First-principles data

DFT (r2SCAN) run on SnAgNi₂ (Ama2), (0 1 0) surface plane, 9.6 Å film finished: mean NN distance = 2.519 angstrom, height difference between the highest and lowest nuclei in the film = 8.248 angstrom, shortest interatomic distance = 2.431 angstrom
LDA+U run on lithium niobate-type TiMgO₃, iron replacing magnesium, 1 in 8 finished: total spin moment per cell = 3.998 μB, largest single-site spin moment (m_max) = 3.760 μB
DFT (r2SCAN) run on AlLi₅S₄ (P2₁/m), germanium replacing aluminum, 1 in 4 finished: total spin moment per cell = 1 μB, largest single-site spin moment (m_max) = 0.199 μB
DFT (PBEsol) run on Al₃GaP₂As₂ (Cmm2), germanium replacing gallium, 1 in 4 finished: substitutional energy = 1.4 eV
hybrid DFT (HSE06) run on L12 TiIr3 (Pm-3m), (111) surface, 6.6 Å film finished: electron work function = 5.1 eV
r2SCAN+D3(BJ) run on Mo₂Ti₂S₅Se₃ (P3m1), neutral molybdenum-site vacancy (next to 3 S and 3 Se), 36-atom cell finished: DOS within ~0.4 eV of EF = 0.391 states/eV per atom
EAM (force field) run on PdFe2Cu2Ni2 (P-1) finished: polycrystalline shear modulus in the Voigt-Reuss-Hill approximation = 43.62 GPa, Young's modulus (Voigt–Reuss–Hill average) = 118.4 GPa, highest Γ-point phonon frequency of the simulation cell = 255.4 cm⁻¹, Voigt-Reuss-Hill Poisson ratio ν_VRH = 0.357, speed of sound (longitudinal, polycrystalline) = 4.642 km/s, speed of sound (shear waves, polycrystal) = 2.190 km/s
PET-OMAD-S (machine-learned potential) run on GaRu₂Sc₃ (P4/mmm) finished: polycrystalline shear modulus in the Voigt-Reuss-Hill approximation = 59.08 GPa, Young's modulus (Voigt–Reuss–Hill average) = 151.6 GPa, elastic constant C11 = 221.7 GPa, elastic constant C12 = 68.74 GPa, elastic constant C13 = 76.79 GPa, elastic constant C33 = 168.1 GPa
v2-sregTM run on RhV₅Si₂ (P4̄m2) finished: DOS within ~0.4 eV of EF = 0.672 states/eV per atom
DFT (r2SCAN) run on trirutile-type Li₂GeF₆ finished: lattice constant a = 4.559 angstrom, c-axis lattice parameter = 8.757 angstrom
DFT (PBEsol) run on α-MoB2 (P6/mmm), Li substituting for Mo, 1 in 18 finished: substitutional energy = -0.9 eV
BEEF-vdW run on Ru₂ZrBa₃O₉ (P6₃/mmc), lead replacing ruthenium, 1 in 4 (remark: doubtful: it includes the strain energy of another functional's geometry) finished: substitutional energy = 1.5 eV
DFT (PBEsol) run on LaSrSi₃ (Cmcm), neutral silicon self-interstitial, 30-atom cell finished: DOS within ~0.4 eV of EF = 0.520 states/eV per atom
HSE03 run on Zn₂AgBO₄ (I4̄2m), (1 0 0) surface plane, 4.7 Å film finished: calculated smallest valence-to-conduction band gap at the same k-point = 2.286 eV
r2SCAN+rVV10 run on Ir₇Cr (Fm3̄m), nickel replacing chromium, 1 in 4 (remark: doubtful) finished: substitutional energy = 1.0 eV
AM05 run on RuW₄V₅ (P4/mmm), (1 0 1) surface plane, 8.9 Å film finished: calculated energy gap = 0.0 eV
r2SCAN+SOC run on Ti2TaW2Mo4 (C2/m), (100) surface, 12.7 Å film finished: surface energy σ = 3.2 J/m2
MACE-MPA-0 (machine-learned potential) run on Hf₄S₂Se₅Te (P3m1), neutral sulfur-site vacancy (site 1 of 2), 48-atom cell, from the pure elements (remark: doubtful: it includes the strain energy of another functional's geometry) finished: E_form = 3.5 eV
DFT (r2SCAN) run on Ga₂PdHf₆ (P6̄2m) finished: DOS within ~0.4 eV of EF = 0.805 states/eV per atom
HSE12s run on Nb₂Te₃ (P2₁/m) finished: DOS within ~0.4 eV of EF = 0.379 states/eV per atom
DFT (PBEsol) run on In₂Rh₃Hf (Cmmm) finished: reflectance at 589 nm = 46.61 %, refractive index at a wavelength of 589 nm = 3.592, optical extinction coefficient at a wavelength of 589 nm = 2.414, refractive index at a wavelength of 193 nm = 1.929, optical extinction coefficient at a wavelength of 193 nm = 2.274
optB88-vdW run on 1T'-WTe₂ (P2₁/m) finished: DOS within ~0.4 eV of EF = 0.263 states/eV per atom
LDA (VWN) run on Pd3AuCu (C2/c), (001) surface, 4.5 Å film finished: DOS within ~0.2 eV of EF = 1.584 states/eV per atom
rVV10 run on W₄TaS₈Se₂ (Cm), two-dimensional structure, 1 layer finished: DOS within ~0.2 eV of EF = 0.261 states/eV per atom